A neutral Sn vacancy (V_Sn) in Sn3PtRh2La3 (P31m, trigonal) (27-atom host supercell, chemical potentials taken from the elemental phases) was studied in HSE06 (remark: doubtful: it includes the strain energy of another functional's geometry), where its defect formation energy equals 2.36 eV. In4GaAl3N8 (Pm) was studied in HISS, where its calculated widest gap near the Fermi level equals 2.818 eV and its calculated gap between filled and empty levels equals 2.818 eV. Within PBEsol, the (11-20) surface of HoCd2 (P6/mmm) (4.9 Å film) is found to have a mean distance to the nearest neighbour of 3.044 Å, a distance between the film's outermost nuclei of 2.808 Å and a shortest distance between two atoms of 2.976 Å. YLuO3 (Pnma) was studied in PBEsol, where its energy of formation equals -3.59 eV per atom. Experiment gives Cu2ZnSnSe4 (tetragonal, I-4) a band gap of 1.0 eV. Cu2ZnSnSe4 (CZTSe) (I-42m, tetragonal) was studied in r2SCAN, where its calculated widest gap near the Fermi level equals 0.304 eV and its calculated gap between filled and empty levels equals 0.000 eV. Ge on the In site (Ge_In) in SnIn2Zr5 (I4/mcm, tetragonal) (on 1 of 8 sublattice sites) was studied in r2SCAN+rVV10, where its density of states within about 0.4 eV of the Fermi level equals 0.997 states/eV per atom. The (11-20) surface of ordered Sr0.5Ca0.5Si2 (P-3m1, trigonal) (film thickness 3.9 Å) was studied in HSEsol (remark: doubtful: this k-mesh is coarse for a metal), where its ionization potential equals 4.01 eV. Within HSE06, Cu on the Mg site (Cu_Mg) (11-fold site) in Sn2Pt2Mg3 (P63/mmc, hexagonal) (on 1 of 18 sublattice sites) is found to have a density of states within about 0.4 eV of the Fermi level of 0.262 states/eV per atom.